DFT results

GGA-PBEsol predicts that a Ga dopant on a Ge site (site 2 of 2) in PtPdGeSi in Pm, monoclinic (dopant: Ga, 12.5%) has a density of states within about 0.4 eV of the Fermi level of 0.267 states/eV per atom. LDA predicts that In5P4As in R3m, rhombohedral (remark: doubtful: it includes the strain energy of another functional's geometry) has a formation energy of -0.2 eV/atom. GGA-PBEsol predicts that Al2ZrO5 in Cmcm, orthorhombic has a static dielectric constant of 36. GGA-PBEsol gives MgHgZnTe3 in P3m1 an electron effective mass of 0.04 m_e.